When the formation of the Sb(NCO)<sub>2</sub>⁺/NCO⁻ ion pair in electron collisions with free Sb(NCO)<sub>3</sub> molecules is calculated with PBE0-D3(BJ)//ωB97X-D3(BJ) (remark: not checked against measurements), the 0 K thermochemical limit for the reaction is 7.92 eV. When GaN:Ca,Ge (25 and 25 cat%, respectively), layered hexagonal structure with the layers fixed flat (no applied stress, one SQS realization with cell contents Ga<sub>24</sub>Ca<sub>12</sub>Ge<sub>12</sub>N<sub>48</sub>) is calculated with r2SCAN+rVV10 (remark: not checked against measurements), the relative energy with respect to the wurtzite phase is 340.2 meV per formula unit. We ran r2SCAN on HSE06 geometries on a pair made of W on the Hf site and La on the Hf site in monoclinic hafnia (P2<sub>1</sub>/c) (charge +2, spin 1/2, about C1 symmetry, nucleus: Hf with 7 O at 2.00 to 2.57 Å, 2.19 Å from the atom with the most spin) (remark: the isotropic part lacks core polarization) and found that its isotropic component of the ¹⁷⁷Hf hyperfine tensor is -22.6 MHz and its dipolar ¹⁷⁷Hf hyperfine coupling constant T (A∥ = a<sub>iso</sub> + 2T) is 0.98 MHz. When an In atom (bonded to 5 O; to 6 O without the defect; 2.96 Å from the defect) at an O vacancy (charge +2; the missing O was bonded to 4 In; nearest metals In at 1.8 Å, In at 2.4 Å, In at 2.9 Å, In at 3.0 Å and Zn at 3.2 Å) in In-Zn-O in the amorphous phase (In:Zn at. ratio 5:1) is calculated with LAK on r2SCAN geometries (remark: such values missed their lab check, which had only other elements; a learned potential made the glass), the ¹¹⁵In quadrupolar coupling constant C_Q is 163 MHz.